Simulation summary

tetragonal CoPt₆Sn in P4/mmm, No. 123, neutral Pt-on-Co antisite defect, 32-atom host supercell / r²SCAN / density of states within about 0.4 eV of the Fermi level: 0.810 states/eV per atom / spin polarisation near the Fermi level: -0.16 % / largest spin moment on one atom: 2.412 μB
La4GeAs2 in I-42d / HSE / density of states within about 0.4 eV of the Fermi level: 0.726 states/eV per atom
cubic Al₃Fe₂Si in Fd3̄m, No. 227, Fe-site Sn, on 1 of 8 sublattice sites / HSE / density of states within about 0.4 eV of the Fermi level: 0.266 states/eV per atom
MgYSc4Se8 in R3m, S substituting for Se (next to 1 Mg and 3 Sc), 1 in 16 / LDA / density of states within about 0.4 eV of the Fermi level: 0.509 states/eV per atom